DFT results

| crystal | symmetry | functional | ⟨d⟩ from the Ni site to its 10 NNs [Å] |
|---|---|---|---|
| monoclinic CoNi2PdGe4 | Pm, #6 | PBEsol | 2.587 |